{"formula": "Ti2RuZn", "sg": "P4/mmm", "xc": "PET-OMAD-S (machine-learned potential)", "shear modulus (Hill average) [GPa]": 73.40, "Young's modulus (Hill average) [GPa]": 189.7, "elastic constant C11 [GPa]": 260.9, "elastic constant C12 [GPa]": 105.4, "elastic constant C13 [GPa]": 112.3, "elastic constant C33 [GPa]": 196.9}
{"formula": "MgHg5Se4Te2", "sg": "P31m", "xc": "SevenNet-l3i5 (machine-learned potential)", "shear modulus (Hill average) [GPa]": 10.00, "Young's modulus (Hill average) [GPa]": 27.55, "elastic constant C11 [GPa]": 50.90, "elastic constant C12 [GPa]": 34.51, "elastic constant C13 [GPa]": 26.99, "elastic constant C33 [GPa]": 59.48}
{"formula": "RbAgTe", "sg": "P-6m2", "xc": "vdW-DF3-opt2", "shear modulus (Hill average) [GPa]": 14.86, "Young's modulus (Hill average) [GPa]": 37.58, "elastic constant C11 [GPa]": 69.10, "elastic constant C12 [GPa]": 32.76, "elastic constant C13 [GPa]": 9.50}
{"formula": "CdTiTa", "sg": "P4/nmm", "xc": "MACE-MPA-0 (machine-learned potential)", "shear modulus (Hill average) [GPa]": 28.55, "Young's modulus (Hill average) [GPa]": 77.64, "elastic constant C11 [GPa]": 119.8, "elastic constant C12 [GPa]": 90.01, "elastic constant C13 [GPa]": 84.23, "elastic constant C33 [GPa]": 92.49}
{"formula": "CaLaIrIn", "sg": "Amm2", "xc": "PET-MAD-S 1.6 (machine-learned potential)", "shear modulus (Hill average) [GPa]": 24.60, "Young's modulus (Hill average) [GPa]": 63.99, "Poisson's ratio (Hill average)": 0.300, "longitudinal speed of sound in a polycrystal [km/s]": 3.393, "transverse speed of sound in a polycrystal [km/s]": 1.812, "elastic Debye temperature [K]": 201.1}
{"formula": "Y2VCu3", "sg": "R-3m", "xc": "PET-OMat-S (machine-learned potential)", "shear modulus (Hill average) [GPa]": 23.05, "Young's modulus (Hill average) [GPa]": 62.84, "elastic constant C11 [GPa]": 107.6, "elastic constant C12 [GPa]": 59.29, "elastic constant C13 [GPa]": 58.57, "elastic constant C33 [GPa]": 121.4}
{"formula": "W2NbSb", "sg": "P42/mmc", "xc": "PET-MAD-S 1.6 (machine-learned potential)", "shear modulus (Hill average) [GPa]": 93.29, "Young's modulus (Hill average) [GPa]": 244.4, "elastic constant C11 [GPa]": 424.4, "elastic constant C12 [GPa]": 116.3, "elastic constant C13 [GPa]": 116.8, "elastic constant C33 [GPa]": 383.8}
{"formula": "Rb3TaS2Se2", "sg": "Fmm2", "xc": "PET-OMAD-S (machine-learned potential)", "shear modulus (Hill average) [GPa]": 5.80, "Young's modulus (Hill average) [GPa]": 15.54, "Poisson's ratio (Hill average)": 0.340, "longitudinal speed of sound in a polycrystal [km/s]": 2.423, "transverse speed of sound in a polycrystal [km/s]": 1.192, "elastic Debye temperature [K]": 123.6}